First-principles data

FeZr6Sb2 (space group P-62m, No. 189) by r2SCAN => volume 21.5 A^3/atom